Ba2Co5Ge4 (C2/m, #12) was studied in GGA-PBEsol, where its formation enthalpy equals -0.33 eV atom⁻¹.
Within PET-MAD-S 1.6 (machine-learned potential), ordered Cd0.6Zn0.4Se (Cm, #8) is found to have a formation enthalpy of -0.80 eV atom⁻¹.
ordered RuGe0.25Si0.75 (P4/mmm, #123) was studied in GGA-PBEsol, where its formation enthalpy equals -0.61 eV atom⁻¹.
MgSe2 (C2/m, #12) was studied in GGA-PBEsol, where its formation enthalpy equals -0.73 eV atom⁻¹.